First-principles data

Si0.5Ge0.5(100), with OH on each dimer's Si and H on its Ge, on alternate sides of the row, etch step (*Ge)(*GeH)(*Si)Si(OH) + HF(g) + HF(g) → (*Ge)(*GeH)SiF(OH) + *SiH + HF(g) (HF breaking the Si-Si back bond, with a second HF as the proton's relay), at the Si that starts bonded to O at 1.66, Si at 2.36, Ge at 2.40 and Ge at 2.47 Å, whose 2.36 Å bond breaks, 1.22 nm² cell; r²SCAN+rVV10 (remark: one random arrangement of the alloy; the relay never takes the proton); change in zero-point energy from the adsorbed reactant to the transition state: -0.17 eV; ZPE correction to the transition-state energy relative to the separated reactants: 0.00 eV
the aqueous cleavage of the Si-Br bond of Si(SiH3)3-Br (a cluster model of silicon after a halogen's etch) by HF2⁻, 2 further explicit waters, etchant at 1 mol/L, associative path; PBE0-D3(BJ)/SMD//B3LYP-D4 (remark: this method missed its lab check; the change with temperature is unreliable; rough, as its top isn't a saddle); log10 of the reaction rate per bond in 1/s from the Eyring equation at 80 °C with 1 M etchant: 6.6
IrO2 in P42/mnm, Ar migration by the interstitial mechanism; PBEsol on rescaled r²SCAN geometries (remark: not checked against measurements; the small cell strains the saddle, raising its energy); [001] migration barrier ΔE_mig without zero-point vibrational energy (ZPVE): 0.25 eV; migration energy Em along [001] including r2SCAN ZPE: 0.23 eV
α-In2Se3-prototype monolayer AlInS2Se (top to bottom S-In-Se-Al-S), fixed-lattice homogeneous reversal starting from fourfold metal below and sixfold above, s the path length over all atoms, polar form whose fourfold metal lies below; r²SCAN+rVV10 (remark: not checked against measurements); energy relative to the starting structure at path length s = 2.5 Å: 114.6 meV per 5-atom cell; energy relative to the starting structure at path length s = 2.87 Å: 157.5 meV per 5-atom cell; energy relative to the starting structure at path length s = 3.24 Å: 182.7 meV per 5-atom cell; energy relative to the starting structure at path length s = 3.58 Å: 186.8 meV per 5-atom cell; energy relative to the starting structure at path length s = 3.97 Å: 174.0 meV per 5-atom cell; energy relative to the starting structure at path length s = 4.33 Å: 157.0 meV per 5-atom cell
α-cristobalite SiO2(101) surface with 4.9 single silanol groups per nm², band of the bend of OH bonded to Si (the highest in wavenumber of 6 such; one mode per cell) at the reacting site before the step Si-O-H* + HfCl4 → Si-O-HfCl3* + HCl (earlier: SiCl4 binds at O-H and loses Cl as HCl, then H2O replaces the grafted group's Cl with OH, releasing HCl (three times)), 1.6 nm² supercell; DFT-PBEsol (remark: not checked against measurements; rough, from few k-points); IIR per cell (in-plane, x + y): 110 km/mol
V_O + H near the SiO2/GaN(1-100) interface, 0.7 angstroms inside the SiO2 (amorphous) from interface 1; hybrid DFT (HSE06) (remark: one site in one model; the passivant doesn't stay bonded at the defect; not checked against measurements); E_bind(H) referenced to H interstitial 4.6 Å deep in a-SiO2, EF = EV of GaN, positive for binding: -0.26 eV
tetragonal NbAs in #109, freestanding (100) thin film (t = 0.69 nm), 4 atomic planes, ordered array of 2.4 O adatoms per nm² on the upper surface, at 300 K, current flow in the [001] direction; PBEsol on rescaled r²SCAN geometries (remark: not checked against measurements; a slightly lower magnetic state may exist; for the clean film: a slightly lower magnetic state may exist); G_bal/G_bal,clean along the same crystal direction: 0.628
amorphous Ga2O3 (a-Ga2O3), Ga atom (neighbours O at 1.84, 1.84, 1.92, 1.94 and 2.10 Å; nearest metal Ga at 2.91 Å; 4.92 Å from the defect) at an O vacancy holding one H (charge 0; as H on metal; the missing O was bonded to 3 Ga; nearest metals Ga at 1.9 Å, Ga at 2.1 Å, Ga at 2.3 Å, Ga at 3.1 Å and Ga at 3.1 Å); HSE06 on r²SCAN geometries (remark: not checked against measurements; a learned potential made the glass; this method's Ga and In couplings were 30 to 70% too small in two measured radicals; the isotropic part lacks core polarization; this form is never the stable one in HSE06); ⁶⁹Ga isotropic hyperfine coupling constant: 150 MHz; smallest-magnitude principal value of the ⁶⁹Ga hyperfine tensor: 145 MHz; intermediate-magnitude principal value of the ⁶⁹Ga hyperfine tensor: 145 MHz; ⁶⁹Ga HFC tensor principal value of greatest magnitude: 160 MHz
amorphous phase of In-Ga-Zn-O with 2:3:1 cation stoichiometry, O atom (neighbours Zn at 1.93 Å (which has 4 O), Ga at 2.01 Å (5 O), Ga at 2.09 Å (5 O), In at 2.16 Å (5 O); 2.53 Å from the defect) at an O vacancy holding one H (charge +1; as H on metal; the missing O was bonded to 2 In, 1 Ga and 1 Zn; nearest metals Ga at 2.1 Å, In at 2.2 Å, Zn at 2.3 Å, In at 2.9 Å and Ga at 3.5 Å); DFT (r2SCAN) (remark: not checked against measurements; a learned potential made the glass; without the cell's charged background, about 0.2 eV higher per unit of positive charge; with the core hole its sign may differ); initial-state ΔBE(O 1s) vs. the O mean in the defect-free film: 0.50 eV; initial-state O 1s core-level binding energy shift relative to the same atom in the defect-free structure: 0.49 eV
amorphous InGaZnO4 quenched at 3 K/ps, O vacancy holding one H (charge 0; as H on metal; the missing O was bonded to 3 Ga; nearest metals Ga at 1.7 Å, Ga at 1.9 Å, Ga at 2.2 Å, Ga at 3.0 Å and Zn at 3.4 Å); hybrid DFT (HSE06) (remark: not checked against measurements; a learned potential made the glass); energy of charge state q minus the mean energy of states q−1 and q+1 (q is never stable when positive): 1.47 eV
single Sr atom on unsupported graphene with a six-carbon hole (one ring) functionalized with F, one per rim atom on all 6 rim atoms; RPBE on r²SCAN+rVV10 geometries (remark: not checked against measurements; a trap on the path costs more to leave; leaving the opening costs more); barrier to cross the sheet from its landing position: 0.08 eV
the gas-phase protolysis Al(CH3)ClF + HF → AlClF2 + CH4; ωB97M-V//ωB97X-D3(BJ) (remark: this method missed its lab check on activation energies); ΔH‡ (298 K, singlet path, vs. separated reactants): -21.5 kJ mol⁻¹
Si-O bond breaking by H3PO4(aq) in SiO2 modeled as a Si(OH)2F-OSiH3 cluster, microsolvated by 4 extra waters, 1 mol/L etchant, associative route; LC-ωPBE-D3(BJ)/SMD//B3LYP-D4 (remark: this method missed its lab check); Gibbs free energy barrier at 25 °C (largest rise from the reactants or any preceding minimum): 61.5 kJ mol⁻¹; log10 of the reaction rate per bond in 1/s from the Eyring equation at 25 °C with 1 M etchant: 2.0
homogeneous gas-phase protolytic reaction between SnClI and HI producing SnI2 and HCl; transition-state theory with Eckart tunneling on ωB97M-V//ωB97X-D3(BJ) (remark: this method missed its lab check on rates; overstated, as the saddle lies below the reactants); log10(k∞/cm³ molecule⁻¹ s⁻¹) at 100 °C: -13.4; log10(k∞/cm³ molecule⁻¹ s⁻¹) at 200 °C: -13.4; log10(k∞/cm³ molecule⁻¹ s⁻¹) at 300 °C: -13.4; log10(k∞/cm³ molecule⁻¹ s⁻¹) at 400 °C: -13.4
cubic SrTiO3 in #221, decohesion between adjacent (110) planes, cubic perovskite structure, cleavage dividing the atoms of one atomic plane between the two halves, O-terminated on both surfaces; DFT (r2SCAN) (remark: in r2SCAN the structure is unstable, or nearly so, even before it's strained; this cut was chosen for its relaxed work, and a flat one may break fewer bonds); normal traction Tn at rigid opening δ = 0.15 Å: 17.6 GPa; normal traction Tn at rigid opening δ = 0.3 Å: 27.1 GPa; normal traction Tn at rigid opening δ = 0.45 Å: 31.3 GPa; normal traction Tn at rigid opening δ = 0.55 Å: 31.9 GPa; normal traction Tn at rigid opening δ = 0.6 Å: 31.8 GPa; normal traction Tn at rigid opening δ = 0.8 Å: 29.5 GPa
ordered Hf0.5Zr0.5O2 in #7, point defect Sr_Hf, M_tot = 2 μ_B at q = +2, M_tot = 1 μ_B at q = +1; DD-r²SCAN (remark: the same atoms are lower as another defect; such values missed their lab check); vertical PL energy, conduction band electron captured by the defect at q = +2: 3.82 eV